DFT results

Within r2SCAN with semicore states, an O atom (bonded to 2 In and 2 Ga at 1.99 to 2.27 Å) in amorphous InGaZnO4 of low density (4.75 g/cm³) (defect-free, quenched sample 5) (remark: such values missed their lab check; a learned potential made the glass) is found to have an oxygen-17 quadrupolar coupling C_Q of 2.41 MHz.